Calculated properties

| compound | symmetry | system | functional | integrated spin density summed over all Al sites [electrons] | integrated spin density summed over all Mn sites [electrons] | integrated spin density summed over all O sites [electrons] |
|---|---|---|---|---|---|---|
| alpha-Al2O3 | R-3c | Mn at the Al position, charge -1, spin 5/2, about C3 symmetry | DD-PBE0 on HSE06 geometries | 0.01 | 4.60 | 0.39 |